DFT results

Crystal  Space group  System  experiment  Functional  Remark  Result
monoclinic Ge4S2TeSe  Pm, No. 6  -  -  optB86b-vdW  doubtful  effective mass of electrons 0.24 m0
orthorhombic TiNiGe2  Pmn2_1, No. 31  (100) surface, slab thickness = 7.7 Å  -  r2SCAN+rVV10  -  vacuum work function 4.48 eV
cubic CrFe2Al  Fm-3m, No. 225  (110) surface, slab thickness = 4.0 Å  -  DFT (PBE)  doubtful: it includes the strain energy of another functional's geometry  surface energy 2.31 J/m^2
Mg6ZnS7  R-3m  neutral H interstitial, 42-atom cell, from the pure elements  -  r2SCAN+D3(BJ)  doubtful: it includes the strain energy of another functional's geometry  defect formation energy 2.76 eV
delta-tungsten mononitride  -  (11-20) surface, slab thickness = 5.7 Å  WN (phase not stated): work function = 5 eV (capacitor top electrode material)  DFT (PBEsol)  -  vacuum work function 4.54 eV
anhydrite (CaSO4)  Cmcm  (100) surface, 7.0 Å film  -  DFT-LDA  -  electron affinity 2.05 eV
monoclinic Ga2Al3Sb5  Cm, No. 8  neutral antisite Ga on the Al sublattice (site 1 of 3), supercell size: 30 atoms  -  HSE06@PBE  -  calculated largest energy gap near the Fermi level 1.105 eV; calculated E_gap (HOMO-LUMO) 1.105 eV
trigonal Sn2SiGe3  P3m1, No. 156  neutral Sn interstitial, supercell size: 24 atoms  -  DFT (PBEsol)  -  maximum atomic displacement in the host lattice 1.642 Å
rhombohedral W2Si3C5  R3m, No. 160  substitutional In on the Si site (site 2 of 3), site fraction 1/12  -  PET-OMat-S (machine-learned potential)  -  substitutional energy 3.12 eV
monoclinic Sb8Se5S7  Pm, No. 6  -  -  PET-OMAD-S+D3(BJ) (machine-learned potential)  -  enthalpy of formation -0.35 eV/atom
monoclinic Si4SnGe3  P2_1/m, No. 11  -  -  DFT (PBE)  -  ΔH_mix relative to SiSn (R-3m) and SiGe (R-3m) 19.37 meV/atom
orthorhombic PtNiAlAs  Pmn2_1, No. 31  (100) surface, slab thickness = 7.4 Å  -  DFT-LDA  -  mean density of states in a window of roughly ±0.2 eV centred on EF 0.504 states/eV per atom
monoclinic Ag10SbPS8  Cm, No. 8  neutral Cu in an interstitial position, 40-atom simulation cell, with respect to the elemental phases  -  r2SCAN meta-GGA  -  defect formation energy 1.06 eV
monoclinic GeSi5N8  Pm, No. 6  substitutional Al on the Si site (site 4 of 5), dopant: Al, 20%  -  HSEsol  doubtful  net spin magnetic moment per cell 0.999 μ_B
wurtzite aluminium nitride  P6_3mc, No. 186  (11-20) surface, slab thickness = 6.2 Å  AlN (P63mc): ionisation energy = 9.5 eV (air-exposed epitaxial film, unchanged after sputter and anneal, synchrotron ARUPS)  DFT (PBEsol)  -  E_vac − E_VBM 5.91 eV
RhCo  R-3m  (10-10) surface, 6.1 Å film  -  DFT (PBE)  -  vacuum work function 4.62 eV